Crystal, Symmetry, Case, Theory, Remark, Result
"Sn-substituted GaAs (F-43m, 3.12% Sn occupancy on the As site, 6.9×10²⁰ cm⁻³)", -, "periodically doped with neutral impurities, r2SCAN cell parameters from before doping", r²SCAN, not checked against measurements, change from spin-orbit coupling in the Fermi level's depth in the band (undoped host with as many holes in rigid bands) 0.097 eV
pristine Ag(111), -, "ordered monolayer of the sulfonic acid C10H5F17O3S (R-SO3H → RSO3* + ½ H2, R = 1H,1H,2H,2H-perfluorodecyl), packing density 3.47 molecules/nm², 1 per supercell", rev-vdW-DF2, not checked against measurements, "reaction energy per molecule (from the uncoated surface and the gas, negative if favourable) -1.54 eV; reaction energy per area (from the uncoated surface and the gas, negative if favourable) -5.3 eV/nm²; work function of the uncoated surface 4.81 eV"
4H-SiC, P63mc, "Mg_{Si}–C_{Si} complex, 4H polytype, charge -1, spin 1/2, on the quasi-cubic site of Si and the quasi-cubic site of Si, about C1 symmetry, nucleus: Si with 4 C at 1.87 to 1.92 Å, 4.29 Å from the atom with the most spin", r2SCAN on HSE06 geometries, the isotropic part lacks core polarization, isotropic ²⁹Si hyperfine coupling a -6.41 MHz; axial ²⁹Si hyperfine coupling b (A∥ = a + 2b) -3.37 MHz
"(Li_Mg)_1(F_O)_1 in rock-salt MgO, 16-f.u. cell", -, "zero-stress geometry in I4mm, lowest-energy atomic arrangement found, axes chosen so that a_pc ≤ b_pc ≤ c_pc", r2SCAN+rVV10, this method missed its lab check, soft-mode frequency along a 422 cm-1; soft-mode frequency along b 385 cm-1; soft-mode frequency along c 385 cm-1; soft-mode share of the ionic permittivity along a 0.44; soft-mode share of the ionic permittivity along b 0.12; soft-mode share of the ionic permittivity along c 0.12
metathesis reaction AlH(C2H5)2 + SiH4 → AlH2(C2H5) + SiH3CH2CH3 in the gas phase, -, -, ωB97M-V//ωB97X-D3(BJ), not checked against measurements, "activation enthalpy at 298 K (from separated reactants, singlet path) 85.1 kJ/mol"
"dangling bond on a Ga atom bonded to three N, with O added, near the interface of Al2SiO5 on GaN(0001)", -, "Al2SiO5/GaN interface 1, gallium-polar (0001) orientation of the GaN, 0.8 Å into the GaN", HSE, "one site in one model; the site was built around H, so may be tight; a lower structure may be missing; the passivant also bonds to other atoms; not checked against measurements", binding energy (positive if bound) relative to a free O atom (charge +1 before and after) 2.01 eV; binding energy (positive if bound) relative to a free O atom (Fermi level at the VBM of GaN) 2.01 eV
non-crystalline Ga-Zn oxide of metal composition Ga:Zn = 1:5, -, "Zn atom (bonded to 4 O; 2.92 Å from the defect) at an O vacancy (charge 0; the missing O was bonded to 4 Zn; nearest metals Zn at 1.5 Å, Zn at 1.7 Å, Zn at 2.4 Å, Zn at 2.9 Å and Zn at 3.0 Å)", HSE06 on r2SCAN geometries, "such values missed their lab check; a learned potential made the glass; includes a lasting rearrangement of the glass; the sign means little, as η is near 1", quadrupole coupling C_Q of ⁶⁷Zn -46.3 MHz
Se on Si's site near the interface of pseudomorphic Si0.75Ge0.25 on Si(001), -, "depth 2.1 Å in Si0.75Ge0.25 from interface 1, 4 Si nearest neighbours", HSE, one site in one model, "net spin moment (charge state +2) 0.00 μB; length of the Se atom's shortest bond, to Si (charge state +2) 2.501 Å; intrinsic atomic orbital (IAO) charge of the Se atom (charge state +2) 0.05 e"
"Si-rich hydrogenated amorphous silicon nitride (a-SiN:H, 13 at.% H, Si52N56H16 supercell)", -, "reaction Si-N + HCl → Si-Cl + H-N of one molecule with one Si-N bond, at one 1.73 Å bond picked as typical, with the attacked Si bonded to 1 H, 2 N and 1 Si, and the leaving N to 3 Si at angles of 108° and 127° to the bond, before the molecule comes", r2SCAN+rVV10, the glass is a bond-switching model, Bader charge of the attacked Si 1.97 e; Bader charge of the leaving N -2.33 e
hexagonal NbN, P-6m2, O bound to the N vacancy, r²SCAN, not checked against measurements, log10 of the vacancies per host atom needed to trap half of the O (100 °C) -84.4; log10 of the vacancies per host atom needed to trap half of the O (400 °C) -47.1; log10 of the vacancies per host atom needed to trap half of the O (800 °C) -29.8
sphalerite-type CdTe, -, "V_{Te}–V_{Te} complex, lowest formation energy configuration for each q", DD-r2SCAN, the pair may not be bound; not checked against measurements, "lowest principal value of the elastic dipole (positive if it expands the crystal) (charge +4, Fermi level at the valence band top) 21.4 eV; middle principal value of the elastic dipole (positive if it expands the crystal) (charge +4, Fermi level at the valence band top) 22.2 eV; highest principal value of the elastic dipole (positive if it expands the crystal) (charge +4, Fermi level at the valence band top) 22.3 eV"
"(0001)-oriented wurtzite-phase ZnO, surface-hydroxylated to 5.6 bridging OH groups/nm²", -, "Cl atom (in Cl4Ta; bonded to Ta; Cl-Ta 2.33 Å; one of 2 alike) of reacted TaCl5 (split into Cl4Ta (on O and Zn) and Cl (on Zn)), 0.92 nm⁻² coverage", PBEsol ΔSCF on r2SCAN+rVV10 geometries, not checked against measurements; the slab has an unscreened polarization field; other products may be lower, "core-level Cl 2p3/2 binding-energy shift (relative to Cl bonded to Ta in gaseous TaCl5, a mean over 5 such atoms) -4.03 eV"
an Al vacancy near the interface of SiO2 on the polar faces of Al0.25Ga0.75N, -, "0.6 Å into the Al0.25Ga0.75N from interface 1, the metal face, (0001), of Al0.25Ga0.75N against SiO2, at a site bonded to 3 N + 1 O", HSE, one site in one model; this method missed its lab check, isotropic N-14 hyperfine coupling of the atom with the most spin (charge state +2) 18.9 MHz
zinc cluster (n = 2) on a bare ZrN(100) substrate, -, "lowest-lying isomer found, unreacted with the support", r2SCAN+rVV10, this method missed its lab check, binding energy per atom against isolated adatoms (positive if bound) 0.14 eV; energy to detach one atom as an isolated adatom 0.28 eV; energy per atom relative to the bulk metal 0.61 eV; binding energy per atom against free atoms (positive if bound) 1.07 eV
"bare NiSi(010), in the setting Pnma, whose b is the shortest axis", -, "Zr atom (bonded to 3 N and 5 C, and to Si and Ni of the surface) of intact adsorbed ZrCp(NMe2)3, coverage 0.44 per nm²", RPBE ΔSCF on r2SCAN+rVV10 geometries, "its lab check passed, but had no case like this; the thin slab distorts; the surface is metastable, as it has a lower form; partly dissociated, with a bond stretched by over 18%; its calibration, in a metal, may not carry over; less sure for a transition metal in a compound", "core-level Zr 3d5/2 binding energy (from the Fermi level, calibrated to one measured line) 180.72 eV"
HfZrO4, Pc, "Mg on Hf's site next to a vacancy of O, polar orthorhombic phase, Hf and Zr in alternate (001) planes, charge -1, spin 1/2, on the O site with 2 Hf and 1 Zr at a mean 2.11 Å, about C1 symmetry, nucleus: Zr with 6 O at 2.02 to 2.23 Å, with the most spin", r2SCAN on HSE06 geometries, the isotropic part lacks core polarization; in a test radical the isotropic part was over 25% off the all-electron value, axial ⁹¹Zr hyperfine coupling b (A∥ = a + 2b) -11.2 MHz
hydroxylated α-Al2O3 (0001) facet with bridge-bonded OH at a surface concentration of 15.3/nm², -, "surface O atom (bonded to 2 Al, and to V of the adsorbate; accepting an H bond from O; 0.1 Å above the adsorbate-free surface's top heavy atom) beside the adsorbed product of the step O-H* + VO(OiPr)3 → O-VO(OiPr)2* + iPrOH, 0.73 nm⁻² coverage", r2SCAN on r2SCAN+rVV10 geometries, the product may have lower forms, "Bader charge of O (ground state) -1.26 e; Bader charge of O (with the core hole, counting its charge) -0.80 e"
Ni, Fm-3m, "in tension along [100], other stresses relaxed", RPBE, -, true tensile stress (at 1% tensile strain) 1.56 GPa; true tensile stress (at 2.5% tensile strain) 4.04 GPa; true tensile stress (at 5% tensile strain) 8.15 GPa; true tensile stress (at 7.5% tensile strain) 12.2 GPa; true tensile stress (at 10% tensile strain) 16.1 GPa; true tensile stress (at 12.5% tensile strain) 19.4 GPa
"dried amorphous SiO2, with strained, exposed Si and 1.4 free OH per nm²", -, "Si atom (bonded to 4 O) of intact adsorbed Si(OEt)4, coverage 0.69 per nm²", PBEsol ΔSCF on r2SCAN+rVV10 geometries, "not checked against measurements; one small patch, and a learned potential made the glass; the surface is metastable, as it has a lower form; at best metastable, as a reacted form is lower", core-level Si 2p3/2 binding-energy shift (relative to Si bonded to 4 O in gaseous Si(OEt)4) 1.43 eV
surface step SiH3CH3* → CH3* + SiH3* on Si-terminated C54-TiSi2(111) with a preadsorbed Ti coverage of 17.6 nm⁻², -, 1.36 nm² of surface per periodic cell, RPBE//rev-vdW-DF2, "the barrier may be far too high, as the path may not begin at the reactant's lowest pose; the program warned about an electronic state; the path may rise further; only an estimate, as no saddle converged; further bonds break past the saddle", energy of the transition state relative to the gas-phase reactant 0.05 eV
"hydroxylated monoclinic HfO2(001), with 7.6 bridging OH per nm²", -, "Hf atom (bonded to 4 N, and to 2 O of the surface) of intact adsorbed Hf(NMe2)4, coverage 0.95 per nm²", r2SCAN+rVV10, "at best metastable, as a reacted form is lower", shortest bond length Hf-N 2.04 Å; longest bond length Hf-N 2.35 Å; shortest bond length Hf-O (to the surface) 2.17 Å; longest bond length Hf-O (to the surface) 2.38 Å; height above the adsorbate-free surface's top heavy atom 1.7 Å
zinc-blende CdS, F-43m, Te on S's site, HSE, -, "distance from the Te atom to its nearest neighbour, S (charge +2) 2.45 Å; displacement of the Te atom from the lattice site (charge +2) 0.67 Å"
non-crystalline Ga-Zn oxide of metal composition Ga:Zn = 1:2, -, "Ga atom (with a share of the trapped electrons; neighbours O at 1.83, 1.85 and 1.88 Å; nearest metal Zn at 2.70 Å; 1.62 Å from the defect) at an O vacancy (charge 0; the missing O was bonded to 1 Ga and 2 Zn; nearest metals Zn at 1.6 Å, Zn at 1.6 Å, Ga at 1.6 Å, Zn at 3.3 Å and Zn at 3.4 Å)", r²SCAN, a learned potential made the glass, gain of s electrons in the atom's sphere (relative to the same atom without the defect) 0.05
w-AlN, -, "N_{i}–N_{i} complex, charge +1, spin 1/2, about C1 symmetry, nucleus: N with 1 N at 1.40 Å and 3 Al at 1.88 to 1.93 Å, 1.4 Å from the atom with the most spin", r2SCAN on HSE06 geometries, in a test radical the isotropic part was over 25% off the all-electron value, isotropic ¹⁴N hyperfine coupling a 1.87 MHz; axial ¹⁴N hyperfine coupling b (A∥ = a + 2b) 3.77 MHz